{"compound": "amorphous Si3N4 with 4.3 NH2 and 4.3 NH per nm²", "system": "reaction [C2H4S2]H* + Hf(NMe2)4 → [C2H4S2]Hf(NMe2)3* + HNMe2 (Hf(NMe2)4 = tetrakis(dimethylamido)hafnium) at a full inhibitor layer of 1,2-ethanedithiol (bound by ethanedithiol + NH2* → C2H5S2* + NH3; 3.4 per nm²), 1.16 nm² cell", "method": "ωB97M-V//r2SCAN+rVV10", "remark": "not checked against measurements; its edge-sharing tetrahedra may be unusually reactive; one patch of a glass that a learned potential made; the reference layer relaxed to a lower form; the slab has a lower form", "reaction energy (from the separated reactants to the adsorbed products) [eV]": -2.05, "reaction energy (from the separated reactants to the separated products) [eV]": -1.22}
{"compound": "model Ru native oxide: disordered RuO2 overlayer on Ru(0001), 3.8 OH per nm²", "system": "reaction O-H* + AlMe3 → O-AlMe2* + CH4 (AlMe3 = trimethylaluminium), 1.57 nm² cell", "method": "r2SCAN+rVV10", "remark": "not checked against measurements; one patch of a glass that a learned potential made; the reference surface relaxed to a lower form", "reaction energy (from the separated reactants to the adsorbed products) [eV]": -2.30, "reaction energy (from the separated reactants to the separated products) [eV]": -2.24, "reaction energy (from the separated reactants to the separated products, with the surface annealed) [eV]": -2.35, "desorption energy of the gaseous product [eV]": 0.06}
{"compound": "amorphous Al2O3 with 7.2 OH per 100 Å² of surface", "system": "reaction O-H* + SiMe3(NMe2) → O-SiMe3* + HNMe2 (SiMe3(NMe2) = (dimethylamino)trimethylsilane), 1.11 nm² cell", "method": "optB88-vdW//r2SCAN+rVV10", "remark": "not checked against measurements; one patch of a glass that a learned potential made; the slab has a lower form", "reaction energy (from the separated reactants to the adsorbed products) [eV]": -2.04, "desorption energy of the gaseous product [eV]": 0.94}
{"compound": "H/O/TiN(111) with a full O layer on the next-layer N sites and an H:O ratio of 1:3, H sitting on O", "system": "reaction Mo(C6H6)2 → Mo(C6H6)* + C6H6, 0.93 nm² cell", "method": "r2SCAN+rVV10", "remark": "not checked against measurements; a structure isn't fully relaxed", "reaction energy (from the separated reactants to the adsorbed products) [eV]": -0.33, "reaction energy (from the separated reactants to the separated products) [eV]": 0.16, "desorption energy of the gaseous product [eV]": 0.49}
{"compound": "pristine W(110)", "system": "reaction Si(OH)(OtBu)3 → Si(OH)(OtBu)2* + OtBu* (Si(OH)(OtBu)3 = tris(tert-butoxy)(hydroxy)silane) at a full inhibitor layer of aniline (bound by aniline → C6H6N* + ½ H2; 2.7 per nm²), less one molecule per cell,, 1.48 nm² cell", "method": "r2SCAN+rVV10", "remark": "not checked against measurements", "reaction energy (from the separated reactants to the adsorbed products) [eV]": 0.15}
{"compound": "Si(100)-(2×1), with one H on each dimer atom, carrying the product of Si-H* + MoO2Cl2 → Si-MoO2Cl* + HCl (with one of its O inserted into a bond of the surface)", "system": "reaction MoOCl(μ-O)* + H2 → MoHCl(OH)(μ-O)*, 1.18 nm² cell", "method": "r2SCAN+rVV10", "remark": "not checked against measurements; a structure isn't fully relaxed; the path runs on past a lower product; the path was followed in a higher electronic state; the precursor's own reaction is doubtful", "reaction energy (from the separated reactants to the adsorbed products) [eV]": -0.31}
{"compound": "pristine Co(0001)", "system": "reaction C4H7O* + H2O → butanal + OH* at a full inhibitor layer of butanal (bound by butanal → C4H7O* + ½ H2; 6.1 per nm²), 1.47 nm² cell", "method": "rev-vdW-DF2//r2SCAN+rVV10", "remark": "r2SCAN+rVV10 missed its lab check on layers' densities and losses", "reaction energy (from the separated reactants to the adsorbed products) [eV]": 0.81, "reaction energy (from the separated reactants to the separated products, with the surface annealed) [eV]": 0.40}
{"compound": "amorphous SiO2 with 4.1 OH per nm²", "system": "reaction O-H* + Mo(MeCp)(CO)2(NO) → O-Mo(CO)2(NO)* + MeCpH (Mo(MeCp)(CO)2(NO) = dicarbonyl(methylcyclopentadienyl)(nitrosyl)molybdenum) at a full inhibitor layer of (dimethylamino)trimethylsilane (bound by SiMe3(NMe2) + H* → SiC3H9* + C2H7N; 2.8 per nm²), less one molecule per cell,, 1.45 nm² cell", "method": "rev-vdW-DF2//r2SCAN+rVV10", "remark": "not checked against measurements; one patch of a glass that a learned potential made; the slab has a lower form", "reaction energy (from the separated reactants to the separated products) [eV]": 1.00}
{"compound": "pristine Ru(0001)", "system": "reaction [C4H11O3Si]H* + Hf(NMe2)4 → [C4H11O3Si]Hf(NMe2)3* + HNMe2 (Hf(NMe2)4 = tetrakis(dimethylamido)hafnium) at a full inhibitor layer of butyltrihydroxysilane (bound by Si(nBu)(OH)3 → SiC4H11O3* + ½ H2; 5.1 per nm²), 1.57 nm² cell", "method": "optB88-vdW//r2SCAN+rVV10", "remark": "not checked against measurements; a product has no bond to the surface, and might desorb", "reaction energy (from the separated reactants to the adsorbed products) [eV]": 0.15}
{"compound": "aminated (001) surface of monoclinic HfO2 with bridging NH2 and OH densities of 3.8 and 3.8 nm⁻², respectively", "system": "reaction [C6H5N]H* + HfCl4 → [C6H5N]HfCl3* + HCl at a full inhibitor layer of aniline (bound by aniline + NH2* → C6H6N* + NH3; 3.8 per nm²), less one molecule per cell,, 1.06 nm² cell", "method": "r2SCAN+rVV10", "remark": "not checked against measurements; the slab has a lower form", "reaction energy (from the separated reactants to the separated products) [eV]": -0.44}
{"compound": "H-terminated Ge(100)-(2×1), one H per surface dimer atom", "system": "reaction Ge-H* + MoF6 → Ge-MoF5* + HF, 1.28 nm² cell", "method": "r2SCAN+rVV10", "remark": "not checked against measurements", "reaction energy (from the separated reactants to the separated products) [eV]": 0.23}
{"compound": "(0001)-oriented 4H-SiC whose topmost Si atoms each carry one OH", "system": "reaction O-H* + HfCp(NMe2)3 → O-Hf(NMe2)3* + CpH (HfCp(NMe2)3 = (cyclopentadienyl)tris(dimethylamido)hafnium), 0.98 nm² cell", "method": "ωB97M-V//r2SCAN+rVV10", "remark": "not checked against measurements; on the hexagonally stacked one of this polytype's two terraces; other bonds change too; the gaseous product is hardly bound there", "reaction energy (from the separated reactants to the adsorbed products) [eV]": -0.73}
{"compound": "bare Cu(111)", "system": "reaction Ru(tmm)(CO)3 → Ru(tmm)(CO)2* + CO* (Ru(tmm)(CO)3 = tricarbonyl(trimethylenemethane)ruthenium) at a full inhibitor layer of HCOOH (bound by HCOOH → CHO2* + ½ H2; 6.7 per nm²), 1.48 nm² cell", "method": "r2SCAN+rVV10", "remark": "not checked against measurements; the inhibitors move aside, over an unknown barrier", "reaction energy (from the separated reactants to the adsorbed products) [eV]": 0.64}
{"compound": "amorphous WO3 with 4.1 OH per nm² (a model of tungsten's native oxide), carrying the product of O-H* + Ru(dmbd)(CO)3 → O-Ru(CO)3(dmbd·H)*", "system": "reaction Ru(CO)3(dmbd·H)* + H2 → Ru(CO)2(dmbd·H)(H2)* + CO, 1.46 nm² cell", "method": "rev-vdW-DF2//r2SCAN+rVV10", "remark": "not checked against measurements; one patch of a glass that a learned potential made", "reaction energy (from the separated reactants to the adsorbed products) [eV]": 0.85, "reaction energy (from the separated reactants to the separated products) [eV]": 1.01, "desorption energy of the gaseous product [eV]": 0.16}
{"compound": "clean (001) surface of C54-TiSi2", "system": "reaction C5H4N* + H2 → pyridine + H* at a full inhibitor layer of pyridine (bound by pyridine → C5H4N* + H*; 3.8 per nm²), 1.57 nm² cell", "method": "rev-vdW-DF2//r2SCAN+rVV10", "remark": "r2SCAN+rVV10 missed its lab check on layers' densities and losses; the slab has a lower form", "reaction energy (from the separated reactants to the separated products, with the surface annealed) [eV]": 1.32}
{"compound": "bare NiAl(110)", "system": "reaction MoOCl4 → MoCl4* + O*, 0.92 nm² cell", "method": "optB88-vdW//r2SCAN+rVV10", "remark": "not checked against measurements", "reaction energy (from the separated reactants to the adsorbed products) [eV]": -3.16}
{"compound": "AlN(0001), with NH2 on three in four of the top Al atoms and NH3 on the rest, carrying the product of RuCpEt(CO)2 → Ru(C5H5)Et(CO)* + CO", "system": "reaction Ru(C5H5)Et(CO)* + H2 → RuH(C5H5)(CO)* + C2H6, 1.00 nm² cell", "method": "ωB97M-V//r2SCAN+rVV10", "remark": "not checked against measurements; other bonds change too; the gaseous product is hardly bound there; the polar slab has an unscreened field; the precursor's own reaction is doubtful", "reaction energy (from the separated reactants to the adsorbed products) [eV]": -0.69}
{"compound": "pristine Mo(110)", "system": "reaction Mo(CO)6 → Mo(CO)5* + CO* at a full inhibitor layer of 3-hexyne (bound by hexyne → C6H9* + ½ H2; 3.3 per nm²), less one molecule per cell,, 1.54 nm² cell", "method": "optB88-vdW//r2SCAN+rVV10", "remark": "not checked against measurements; other bonds change too; the inhibitors move aside, over an unknown barrier", "reaction energy (from the separated reactants to the adsorbed products) [eV]": -2.86}
{"compound": "a-MoO3 surface (4.1 OH nm⁻²) representing the native oxide of molybdenum", "system": "reaction Ru(tmm)(CO)3 → Ru(tmm)(CO)2* + CO (Ru(tmm)(CO)3 = tricarbonyl(trimethylenemethane)ruthenium) at a full inhibitor layer of bis(dimethylamino)dimethylsilane (bound by SiMe2(NMe2)2 + H* → SiC4H12N* + C2H7N; 2.0 per nm²), 1.46 nm² cell", "method": "HSE06-D3(BJ)//r2SCAN+rVV10", "remark": "not checked against measurements; one patch of a glass that a learned potential made", "reaction energy (from the separated reactants to the adsorbed products) [eV]": 1.26, "reaction energy (from the separated reactants to the separated products) [eV]": 1.43}
{"compound": "bare cubic TaN(100), distorted", "system": "reaction Hf(OiPr)4 → Hf(OiPr)3* + OiPr* (Hf(OiPr)4 = tetraisopropoxohafnium), 1.54 nm² cell", "method": "optB88-vdW//r2SCAN+rVV10", "remark": "not checked against measurements; a structure isn't fully relaxed; its electronic state is in doubt; the ideal slab's distortion is peculiar to this cell", "reaction energy (from the separated reactants to the adsorbed products) [eV]": -3.64}
{"compound": "wurtzite-type CoO(0001) surface with a bridging OH coverage of 5.7 nm⁻² (model of the native oxide of Co)", "system": "reaction Ru(tmm)(CO)3 → Ru(tmm)(CO)2* + CO (Ru(tmm)(CO)3 = tricarbonyl(trimethylenemethane)ruthenium) at a full inhibitor layer of ethanol (bound by EtOH + OH* → C2H5O* + H2O; 5.7 per nm²), less one molecule per cell,, 1.40 nm² cell", "method": "optB88-vdW//r2SCAN+rVV10", "remark": "not checked against measurements; this method nearly closes the oxide's gap", "reaction energy (from the separated reactants to the adsorbed products) [eV]": 1.74, "reaction energy (from the separated reactants to the separated products) [eV]": 1.75}